Calculated properties

Formula & Case & Method & Remark & Energy change on moving the solute from a substitutional site in bulk Rh to the segregation site [eV] \\
\hline
Si impurity at the Σ9 (114)[1-10] symmetric tilt grain boundary in face-centered cubic Rh & on an Rh site in the boundary plane, one solute per 1.23 nm² & DFT (r2SCAN) & this method missed its lab check & -0.27 \\